Calculated properties

BiGaWO6 (P-31c) was studied in r²SCAN, where its in-plane (ab) hole effective mass equals 0.64 m0 and its hole mass parallel to the c-axis equals 0.51 m0.
Within HSE, trigonal CrTbTeO6 (P-31c) (remark: 4f levels left out) is found to have a computed lowest direct bandgap of 4.66 eV and a computed Eg^SOC of 4.48 eV.
CsH2PO4 (P21) was studied in r²SCAN, where its elastic constant C11 equals 82.2 GPa, its elastic constant C12 equals 12.6 GPa, its elastic constant C13 equals 9.7 GPa, its elastic constant C22 equals 33.2 GPa, its elastic constant C23 equals 14.2 GPa and its elastic constant C33 equals 34.4 GPa.
Within r²SCAN, orthorhombic IrDyGe2 (Immm) is found to have an Im ε_inter at ħω = 0.5 eV of 47, an Im ε_inter at ħω = 0.75 eV of 27, an Im ε_inter at ħω = 1 eV of 24, an Im ε_inter at ħω = 1.25 eV of 19, an Im ε_inter at ħω = 1.5 eV of 15 and an Im ε_inter at ħω = 2 eV of 14.
cubic InAgPdRh (F-43m) was studied in r²SCAN, where its mean Rh Bader volume equals 17.4 Å^3, its mean Pd Bader volume equals 16.9 Å^3, its mean Ag Bader volume equals 15.5 Å^3 and its mean In Bader volume equals 15.1 Å^3.
Within r²SCAN+rVV10, trigonal Pm2GeI2 (P-3m1) is found to have a distance between the nearest promethium and germanium atoms of 2.97 Å and a distance between the nearest promethium and iodine atoms of 3.22 Å.
trigonal Sn6RhBa2 (P-3m1) was studied in r²SCAN, where its intraband plasma frequency equals 3.11 eV, its √⟨v_F²⟩ equals 4.98 ×10⁵ m/s, its ρ0 × λ equals 27.7 ×10⁻¹⁶ Ω m², its lowest Drude plasma frequency equals 3.10 eV, its largest principal plasma frequency equals 3.14 eV and its resistivity × MFP along the best axis equals 27.5 ×10⁻¹⁶ Ω m².
tetragonal ZnRhSrGe2 (I-4m2) was studied in r²SCAN, where its Im ε_inter at ħω = 3 eV equals 12 and its Im ε_inter at ħω = 5 eV equals 7.6.
Sr3AgF7 (Cmcm) was studied in r²SCAN, where its conduction-band density-of-states effective mass equals 0.69 m0, its effective density of states for electrons at T = 300 K equals 1.4e+19 per cm³, its gap to the next-higher conduction band equals 1.59 eV, its hole mass equals 6.0 m0, its DOS effective mass m*_DOS (holes) equals 14 m0 and its Nv at 300 K equals 1.2e+21 per cm³.
Within r²SCAN, NaLiCr2N4 (I-4) is found to have a distance between the nearest chromium and nitrogen atoms of 1.77 Å, a distance between the nearest lithium and nitrogen atoms of 2.24 Å and a distance between the nearest sodium and nitrogen atoms of 2.34 Å.
Co2NiPt (I-4m2) was studied in r²SCAN, where its Re(ε) at 633 nm equals -8.7 and its imaginary permittivity ε″ at 633 nm equals 25.
Cd2ZnTeO6 (R3) was studied in r²SCAN, where its main component Vzz of the EFG tensor at Zn equals 0.90 ×10²¹ V/m², its asymmetry parameter η of the Zn EFG tensor equals 0.00, its modulus of the zinc nuclear quadrupole coupling e²Qq/h equals 2.67 MHz, its highest Zn NQR frequency equals 0.800 MHz, its main component Vzz of the EFG tensor at Te equals 0.32 ×10²¹ V/m² and its asymmetry parameter η of the Te EFG tensor equals 0.00.
Within r²SCAN+rVV10, K2SbBr5 (C2) is found to have a conduction-band density-of-states effective mass of 3.8 m0, an effective density of states for electrons at T = 300 K of 1.8e+20 per cm³, a gap to the next-higher conduction band of 1.59 eV, a hole mass of 1.5 m0, a DOS effective mass m*_DOS (holes) of 3.3 m0 and a Nv at 300 K of 1.5e+20 per cm³.
rhombohedral InIr3B (R-3m) was studied in r²SCAN, where its mean atomic volume equals 14.4 Å³/atom.
Within r²SCAN, hexagonal Ga2Pt3Mg (P6/mmm) is found to have a R at λ = 450 nm of 58 %, a R at λ = 550 nm of 60 %, a R at λ = 633 nm of 61 % and a R at λ = 650 nm of 62 %.
Within r²SCAN, monoclinic Pd8V2Ti (C2/m) is found to have a formation enthalpy of -0.38 eV atom⁻¹.